Cd4 Mg1 Se5 (R3m) by DFT-PBE => elastic constant C13 30.44 GPa, elastic constant C33 74.43 GPa, elastic constant C44 13.13 GPa, Hill-averaged Poisson ratio 0.349, isotropic aggregate V_P 3.639 km/s, polycrystalline shear wave velocity 1.754 km/s
As1 Co1 Li1 (P4/nmm), As_Li⁰ defect, 24-atom cell by DFT-PBEsol => mean density of states in a window of roughly ±0.4 eV centred on E_F 0.629 states/eV per atom, spin polarization near the Fermi level 4.42 %, net spin magnetization integrated over the cell 0.701 Bohr magnetons, largest atomic spin magnetic moment 0.093 Bohr magnetons
Se1 Te5 (C2), Bi_Se defect, 1 in 6 by DFT-r2SCAN => a-axis length 14.03 angstrom, b 4.634 angstrom, unit-cell parameter c 7.901 angstrom, average distance from the dopant site to its 2 nearest neighbors 2.952 angstrom, per-atom volume change ΔV/V_0 -0.461 %
Ga4 S1 Se2 Te1 (P3m1), Ga_Se⁰ defect (site 1 of 2), 32-atom cell by PBE+D3(BJ) (remark: doubtful: the moment doesn't fit the electron count, so bands are partly filled on this k-mesh) => net spin magnetization integrated over the cell 0.778 Bohr magnetons, largest atomic spin magnetic moment 0.110 Bohr magnetons
In2Ga3Sb5 (C2), neutral In vacancy, 30-atom cell, from the pure elements by PW91 (remark: doubtful: it includes the strain energy of another functional's geometry) => formation energy E_f 2.0 eV
vacancy-ordered double perovskite cesium hexachlorostannate, (111) surface, 6.2 Å film by revTPSS => electron affinity (EA) 3.6 eV
Ge3C (P3m1), (11-20) surface, 3.6 Å film by DFT (LDA) => electron affinity (EA) 4.4 eV
O6 Pb1 Sn1 Ti1 Zr1 (Pmm2) by SevenNet-l3i5 (machine-learned potential) => volume 15 Å³ per atom
GaP (gallium phosphide) (R-3m), (11-20) surface, 3.9 Å film by PBE+D3(BJ) => E_vac − E_VBM 5.0 eV [experimental value: GaP (F-43m): ionisation energy 6 eV (approximate)]
Al4 Cu1 Pt1 (Cmme), (110) surface, 6.7 Å film by DFT-r2SCAN => work function Φ 4.5 eV
Sc5GaN6 (P-3m1), neutral N vacancy (site 3 of 3), 48-atom cell, from the pure elements by DFT-r2SCAN (remark: doubtful) => formation energy E_f 2.6 eV
Lu1 Ru2 Si2 (I4/mmm), (100) surface, 6.2 Å film by DFT-PBEsol => mean density of states in a window of roughly ±0.2 eV centred on E_F 0.705 states/eV per atom
N6 Nb1 Ti5 (P-3m1) by DFT-PBEsol => mean density of states in a window of roughly ±0.4 eV centred on E_F 0.416 states/eV per atom
Se5 Ta2 (Pbam), Va_Se⁰ defect (site 1 of 3), 28-atom cell, Se-rich by PET-OMat-S (machine-learned potential) => formation energy E_f 2.3 eV
S1 Se3 W2 (C2/m), free-standing 2D crystal, 2 layers by PBE+D3(BJ) => mean NN distance 2.472 angstrom, separation of the outermost nuclei along the surface normal 9.862 angstrom, mean interlayer distance 6.396 angstrom
C15 TiCo2 (Fd-3m), neutral Co vacancy, 24-atom cell by DFT-PBEsol => mean density of states in a window of roughly ±0.4 eV centred on E_F 1.405 states/eV per atom, spin polarization near the Fermi level -18.48 %, net spin magnetization integrated over the cell 6.845 Bohr magnetons, largest atomic spin magnetic moment 0.693 Bohr magnetons
Mo2 Se1 Te3 (P3m1), Bi_Se defect, 1 in 4 by PBE+D3(BJ) => substitution energy 1.8 eV
beta-silicon nitride, C_N defect (site 1 of 2), 1 in 16 by optB86b-vdW (remark: doubtful) => net spin magnetization integrated over the cell 0.999 Bohr magnetons
Fe2CoNiB2 (Fmm2), neutral C interstitial, 36-atom cell, from the pure elements by MACE-MPA-0 (machine-learned potential) => formation energy E_f 2.6 eV
Ge1 O4 Si1 (P2_1/c) by DFT-PBE => a-axis length 5.171 angstrom, b 4.372 angstrom, unit-cell parameter c 5.170 angstrom, density 5.137 g cm⁻³, mean NN distance 1.797 angstrom, angle between the a and c axes of the conventional cell 114.3 °
Al1 N2 Sc1 (Cm), (010) surface, 15.2 Å film by DFT-PBEsol => calculated E_gap 2.7 eV
Co6 Nb1 Ta1 (P4/mmm), Cu_Co defect (next to 8 Co and 4 Ta), 8.33% Cu by DFT-PBE => a-axis length 3.670 angstrom, unit-cell parameter c 7.178 angstrom, average distance from the dopant site to its 12 nearest neighbors 2.583 angstrom, per-atom volume change ΔV/V_0 0.892 %
Cd5 S2 Se1 Te2 (R3m) by Stillinger-Weber (force field) => volume 29 Å³ per atom
wurtzite AlN (P63mc), (10-10) surface, 13.5 Å film by RPBE => E_vac − E_VBM 5.5 eV [experimental value: AlN (P63mc): ionisation energy 9.5 eV (air-exposed epitaxial film, unchanged after sputter and anneal, synchrotron ARUPS)]